formula; case; theory; remark; result
missing O atom at the (010) 180° domain wall of ferroelectric orthorhombic ZrO2 (space group Pca2₁); 3-coordinate O site, defect at (0.25, 0.75, 0.25) of the nonpolar prototype cell, charge state 0, one per 54 Å² of a wall that preserves the tetragonal pattern and polar-layer registry and moves with each O staying in its cation tetrahedron; LDA on r2SCAN+rVV10 geometries; "not checked against measurements; may be far too low, as this method favours a form midway through the step"; "energy barrier for the domain wall to step through the defect in the easier direction 0.031 eV; barrier to the wall stepping through the defect in the less favourable direction 0.084 eV; clean-wall barrier for an equal wall area 0.174 eV"
La substituting for Al at the 180° domain wall on (10-10) in wurtzite AlN; zigzag-type IDB*, defect charge state 0, defect coverage of one per 185 Å² of wall, planar wall displacement; HSE06 on r2SCAN+rVV10 geometries; "not checked against measurements; the path didn't fully converge"; "energy barrier for the domain wall to step through the defect in the easier direction 5.914 eV; barrier to the wall stepping through the defect in the less favourable direction 6.032 eV; maximum cumulative energy rise as the domain wall passes the defect, easier direction 6.056 eV; overall activation energy for the domain wall to cross the defect, harder direction 6.120 eV"